DFT results

RPBE ΔSCF on r2SCAN+rVV10 geometries gives a surface Rh atom (bonded to 9 Rh, and to Si of the adsorbate; 0.1 Å above the adsorbate-free surface's top heavy atom; one of 3 alike) beside the adsorbed product of the step SiMe3* → SiMe2* + Me* (earlier: SiMe3(NMe2) dissociates at its bond to NMe2) on clean Rh(111) surface (adsorbed at a surface density of 1.01 × 10¹⁴ per cm²) (remark: its lab check passed, but had no case like this; the product may have lower forms) a binding energy of the Rh 3d5/2 photoemission line (zero at the Fermi level, calibrated using one measured line) of 306.94 eV and a Rh 3d5/2 binding energy shift relative to the substrate peak of -0.28 eV.